{"compound": "Nb4AuSiC2", "space_group": "P-6m2", "method": "MACE-MPA-0 (machine-learned potential)", "modulus of rigidity (Hill average) [GPa]": 70.97, "VRH Young's modulus [GPa]": 187.9, "single-crystal elastic constant C11 [GPa]": 251.3, "single-crystal elastic constant C12 [GPa]": 120.7, "single-crystal elastic constant C13 [GPa]": 147.2, "single-crystal elastic constant C33 [GPa]": 272.2}
{"compound": "chalcopyrite MgSnAs₂", "space_group": "I4̄2d", "method": "PBEsol", "modulus of rigidity (Hill average) [GPa]": 21.47, "VRH Young's modulus [GPa]": 56.52, "single-crystal elastic constant C11 [GPa]": 69.67, "single-crystal elastic constant C12 [GPa]": 41.59, "single-crystal elastic constant C13 [GPa]": 42.59, "single-crystal elastic constant C33 [GPa]": 68.04}
{"compound": "MgHgSe2", "space_group": "Pmn21", "method": "PBEsol", "modulus of rigidity (Hill average) [GPa]": 14.45, "VRH Young's modulus [GPa]": 39.43, "ν (Hill average)": 0.364, "aggregate compressional wave velocity VP [km s⁻¹]": 3.424, "transverse elastic wave velocity in the polycrystal [km s⁻¹]": 1.582, "elastic Debye temperature θD [K]": 175.7}
{"compound": "In₄AlP₄Sb", "space_group": "Imm2", "method": "PET-OMat-S (machine-learned potential)", "modulus of rigidity (Hill average) [GPa]": 27.29, "VRH Young's modulus [GPa]": 70.54, "ν (Hill average)": 0.292, "Vickers hardness predicted by an empirical model [GPa]": 4.121, "aggregate compressional wave velocity VP [km s⁻¹]": 4.540, "transverse elastic wave velocity in the polycrystal [km s⁻¹]": 2.459}
{"compound": "indium vanadate (InVO₄)", "space_group": "I4₁/a", "method": "PBEsol", "modulus of rigidity (Hill average) [GPa]": 38.37, "VRH Young's modulus [GPa]": 106.6, "single-crystal elastic constant C11 [GPa]": 265.3, "single-crystal elastic constant C12 [GPa]": 150.3, "single-crystal elastic constant C13 [GPa]": 119.0, "single-crystal elastic constant C33 [GPa]": 183.5}
{"compound": "Cu3AgBi2O6", "space_group": "P21/c", "method": "SevenNet-0 (machine-learned potential)", "modulus of rigidity (Hill average) [GPa]": 19.90, "VRH Young's modulus [GPa]": 56.11, "largest normal-mode wavenumber at the simulation cell's Brillouin-zone center [cm^-1]": 504.8, "ν (Hill average)": 0.410, "aggregate compressional wave velocity VP [km s⁻¹]": 4.060, "transverse elastic wave velocity in the polycrystal [km s⁻¹]": 1.586}
{"compound": "BaSr₂Cu", "space_group": "R3̄m", "method": "SevenNet-l3i5 (machine-learned potential)", "modulus of rigidity (Hill average) [GPa]": 7.41, "VRH Young's modulus [GPa]": 19.70, "single-crystal elastic constant C11 [GPa]": 29.48, "single-crystal elastic constant C12 [GPa]": 11.78, "single-crystal elastic constant C13 [GPa]": 15.40, "single-crystal elastic constant C33 [GPa]": 29.67}
{"compound": "Co₃NiAg₂Al₁₅", "space_group": "Cm", "method": "EAM (force field)", "remark": "doubtful: it relaxed to a cell whose proportions differ from the given one's by over 8%", "modulus of rigidity (Hill average) [GPa]": 37.68, "VRH Young's modulus [GPa]": 100.2, "largest normal-mode wavenumber at the simulation cell's Brillouin-zone center [cm^-1]": 301.2, "E_mix (ref. CoNiAl₅ and CoAgAl₅, both R3m) [meV per atom]": 3.917, "ν (Hill average)": 0.329, "aggregate compressional wave velocity VP [km s⁻¹]": 5.833}
{"compound": "Zr₃Ti₂N₅", "space_group": "Immm", "method": "PET-MAD-S 1.6 (machine-learned potential)", "modulus of rigidity (Hill average) [GPa]": 138.4, "VRH Young's modulus [GPa]": 344.6, "ν (Hill average)": 0.245, "aggregate compressional wave velocity VP [km s⁻¹]": 7.918, "transverse elastic wave velocity in the polycrystal [km s⁻¹]": 4.602, "elastic Debye temperature θD [K]": 680.1}
{"compound": "SnGeSSe₃", "space_group": "P2₁/m", "method": "rVV10", "remark": "doubtful: it relaxed to a cell whose proportions differ from the given one's by over 8%", "modulus of rigidity (Hill average) [GPa]": 16.04, "VRH Young's modulus [GPa]": 41.66, "ν (Hill average)": 0.298}
{"compound": "Y3AsSb2", "space_group": "Fmmm", "method": "CHGNet 0.3.0 (machine-learned potential)", "modulus of rigidity (Hill average) [GPa]": 9.80, "VRH Young's modulus [GPa]": 27.69, "single-crystal elastic constant C11 [GPa]": 66.82, "single-crystal elastic constant C12 [GPa]": 56.93, "single-crystal elastic constant C13 [GPa]": 35.56, "single-crystal elastic constant C33 [GPa]": 85.65}
{"compound": "Rb₂SrSn₂Se₄", "space_group": "C2/m", "method": "PBEsol", "modulus of rigidity (Hill average) [GPa]": 10.87, "VRH Young's modulus [GPa]": 27.96, "ν (Hill average)": 0.286, "aggregate compressional wave velocity VP [km s⁻¹]": 2.791, "transverse elastic wave velocity in the polycrystal [km s⁻¹]": 1.527}
{"compound": "Ti₃Pd₇", "space_group": "C2/m", "method": "MEAM (force field)", "modulus of rigidity (Hill average) [GPa]": 46.77, "VRH Young's modulus [GPa]": 128.9, "ν (Hill average)": 0.378, "aggregate compressional wave velocity VP [km s⁻¹]": 4.928, "transverse elastic wave velocity in the polycrystal [km s⁻¹]": 2.182, "elastic Debye temperature θD [K]": 297.1}
{"compound": "W2CoPt", "space_group": "I4/mmm", "method": "EAM (force field)", "modulus of rigidity (Hill average) [GPa]": 32.78, "VRH Young's modulus [GPa]": 93.27, "single-crystal elastic constant C11 [GPa]": 214.5, "single-crystal elastic constant C12 [GPa]": 211.3, "single-crystal elastic constant C13 [GPa]": 180.4, "single-crystal elastic constant C33 [GPa]": 239.9}
{"compound": "Y₄CoNi₂Ga", "space_group": "Pmm2", "method": "PET-OMat-S (machine-learned potential)", "modulus of rigidity (Hill average) [GPa]": 21.23, "VRH Young's modulus [GPa]": 57.95, "largest normal-mode wavenumber at the simulation cell's Brillouin-zone center [cm^-1]": 203.4, "E_mix (ref. Y₄Co₃Ga and Y₄Ni₃Ga, both Pmm2) [meV per atom]": 6.948, "ν (Hill average)": 0.365, "aggregate compressional wave velocity VP [km s⁻¹]": 4.091}
{"compound": "CsRbBr₂F₂", "space_group": "Cmcm", "method": "r2SCAN", "modulus of rigidity (Hill average) [GPa]": 7.85, "VRH Young's modulus [GPa]": 20.93, "E_mix (ref. RbBrF and CsBrF, both I4/mmm) [meV per atom]": 7.828, "ν (Hill average)": 0.334, "aggregate compressional wave velocity VP [km s⁻¹]": 2.813, "transverse elastic wave velocity in the polycrystal [km s⁻¹]": 1.405}
{"compound": "TiMo₂Si₂Ge₄", "space_group": "C2", "method": "PET-OMat-S (machine-learned potential)", "modulus of rigidity (Hill average) [GPa]": 108.7, "VRH Young's modulus [GPa]": 264.5, "largest normal-mode wavenumber at the simulation cell's Brillouin-zone center [cm^-1]": 355.5, "E_mix (ref. TiMo₂Ge₆ and TiMo₂Si₆, both C222) [meV per atom]": 25.44, "ν (Hill average)": 0.216, "aggregate compressional wave velocity VP [km s⁻¹]": 6.439}
{"compound": "Be₃ZnSeTe₃", "space_group": "Pmm2", "method": "PBEsol", "modulus of rigidity (Hill average) [GPa]": 36.96, "VRH Young's modulus [GPa]": 92.18, "ν (Hill average)": 0.247, "aggregate compressional wave velocity VP [km s⁻¹]": 4.595, "transverse elastic wave velocity in the polycrystal [km s⁻¹]": 2.664, "elastic Debye temperature θD [K]": 313.7}
{"compound": "Ga₂SeTe₂", "space_group": "Cc", "method": "PET-MAD-S 1.6 (machine-learned potential)", "modulus of rigidity (Hill average) [GPa]": 18.73, "VRH Young's modulus [GPa]": 45.49, "ν (Hill average)": 0.214, "aggregate compressional wave velocity VP [km s⁻¹]": 3.139, "transverse elastic wave velocity in the polycrystal [km s⁻¹]": 1.893, "elastic Debye temperature θD [K]": 200.4}
{"compound": "IrNiRu2Cu2", "space_group": "C2/m", "method": "MACE-MPA-0 (machine-learned potential)", "modulus of rigidity (Hill average) [GPa]": 99.06, "VRH Young's modulus [GPa]": 258.4, "largest normal-mode wavenumber at the simulation cell's Brillouin-zone center [cm^-1]": 214.3, "E_mix (ref. IrNi₃Cu₂ and IrRu₃Cu₂, both P3̄m1) [meV per atom]": 28.72, "ν (Hill average)": 0.304, "aggregate compressional wave velocity VP [km s⁻¹]": 5.347}
{"compound": "LaAu₃Al₃", "space_group": "Pmmn", "method": "PET-OMat-S (machine-learned potential)", "modulus of rigidity (Hill average) [GPa]": 29.83, "VRH Young's modulus [GPa]": 80.96, "ν (Hill average)": 0.357, "aggregate compressional wave velocity VP [km s⁻¹]": 3.713, "transverse elastic wave velocity in the polycrystal [km s⁻¹]": 1.751, "elastic Debye temperature θD [K]": 216.9}
{"compound": "Y₂ScGa₃O₉", "space_group": "P6₃", "method": "MACE-MPA-0 (machine-learned potential)", "modulus of rigidity (Hill average) [GPa]": 76.08, "VRH Young's modulus [GPa]": 197.4, "largest normal-mode wavenumber at the simulation cell's Brillouin-zone center [cm^-1]": 670.5, "E_mix (ref. YGaO₃ and ScGaO₃, both P63cm) [meV per atom]": -2.072, "ν (Hill average)": 0.297, "aggregate compressional wave velocity VP [km s⁻¹]": 7.111}
{"compound": "Pd₅Cu₄", "space_group": "I4/mmm", "method": "MEAM (force field)", "modulus of rigidity (Hill average) [GPa]": 47.73, "VRH Young's modulus [GPa]": 131.3, "single-crystal elastic constant C11 [GPa]": 245.6, "single-crystal elastic constant C12 [GPa]": 140.6, "single-crystal elastic constant C13 [GPa]": 157.8, "single-crystal elastic constant C33 [GPa]": 187.4}
{"compound": "Cs3RbGd4Se8", "space_group": "R-3m", "method": "PET-OMat-S (machine-learned potential)", "modulus of rigidity (Hill average) [GPa]": 20.11, "VRH Young's modulus [GPa]": 50.25, "single-crystal elastic constant C11 [GPa]": 62.06, "single-crystal elastic constant C12 [GPa]": 17.93, "single-crystal elastic constant C13 [GPa]": 19.49, "single-crystal elastic constant C33 [GPa]": 62.80}
{"compound": "Cu₂ZnSiSe₂Te₂", "space_group": "Fmm2", "method": "PET-OMAD-S (machine-learned potential)", "modulus of rigidity (Hill average) [GPa]": 25.12, "VRH Young's modulus [GPa]": 66.44, "ν (Hill average)": 0.322, "aggregate compressional wave velocity VP [km s⁻¹]": 4.127, "transverse elastic wave velocity in the polycrystal [km s⁻¹]": 2.113, "elastic Debye temperature θD [K]": 246.5}
{"compound": "Hg₄Zn₆SeSTe₈", "space_group": "Cm", "method": "PET-MAD-S 1.6 (machine-learned potential)", "modulus of rigidity (Hill average) [GPa]": 18.78, "VRH Young's modulus [GPa]": 49.53, "largest normal-mode wavenumber at the simulation cell's Brillouin-zone center [cm^-1]": 287.4, "E_mix (ref. Hg₂Zn₃SeTe₄ and Hg₂Zn₃STe₄, both R3m) [meV per atom]": -0.308, "ν (Hill average)": 0.319, "aggregate compressional wave velocity VP [km s⁻¹]": 3.291}
{"compound": "GeGaSbSe", "space_group": "P3m1", "method": "LDA", "remark": "doubtful: it relaxed to a cell whose proportions differ from the given one's by over 8%", "modulus of rigidity (Hill average) [GPa]": 20.96, "VRH Young's modulus [GPa]": 52.16, "single-crystal elastic constant C11 [GPa]": 99.16, "single-crystal elastic constant C12 [GPa]": 24.04, "single-crystal elastic constant C13 [GPa]": 24.38, "single-crystal elastic constant C33 [GPa]": 26.88}
{"compound": "Ba₂VS₄", "space_group": "I4/mmm", "method": "MACE-MPA-0 (machine-learned potential)", "modulus of rigidity (Hill average) [GPa]": 25.61, "VRH Young's modulus [GPa]": 67.00, "single-crystal elastic constant C11 [GPa]": 81.50, "single-crystal elastic constant C12 [GPa]": 45.44, "single-crystal elastic constant C13 [GPa]": 40.64, "single-crystal elastic constant C33 [GPa]": 110.7}
{"compound": "Y₃MoO₆", "space_group": "R3̄", "method": "PBEsol", "modulus of rigidity (Hill average) [GPa]": 52.20, "VRH Young's modulus [GPa]": 141.3, "single-crystal elastic constant C11 [GPa]": 253.8, "single-crystal elastic constant C12 [GPa]": 117.2}
{"compound": "Ca2MnO4", "space_group": "Pbam", "method": "MACE-MPA-0 (machine-learned potential)", "modulus of rigidity (Hill average) [GPa]": 66.03, "VRH Young's modulus [GPa]": 168.4, "ν (Hill average)": 0.275, "aggregate compressional wave velocity VP [km s⁻¹]": 7.382, "transverse elastic wave velocity in the polycrystal [km s⁻¹]": 4.113, "elastic Debye temperature θD [K]": 593.9}
{"compound": "Ta₃TiP₄", "space_group": "C2", "method": "PET-OMat-S (machine-learned potential)", "modulus of rigidity (Hill average) [GPa]": 104.3, "VRH Young's modulus [GPa]": 265.3, "largest normal-mode wavenumber at the simulation cell's Brillouin-zone center [cm^-1]": 395.4, "E_mix (ref. TiP and TaP, both I41md) [meV per atom]": -16.50, "ν (Hill average)": 0.272, "aggregate compressional wave velocity VP [km s⁻¹]": 5.959}
{"compound": "tin dioxide (SnO₂)", "space_group": "Fd3̄m", "method": "MACE-MPA-0 (machine-learned potential)", "modulus of rigidity (Hill average) [GPa]": 46.28, "VRH Young's modulus [GPa]": 114.0, "single-crystal elastic constant C11 [GPa]": 110.0, "single-crystal elastic constant C12 [GPa]": 51.05, "single-crystal elastic constant C44 [GPa]": 62.67, "ν (Hill average)": 0.231, "observed": "SnO2 (P42/mnm): shear modulus = 101.7 GPa, Young's modulus = 236 GPa (298 K), Poisson's ratio = 0.291 (polycrystal, 293 K)"}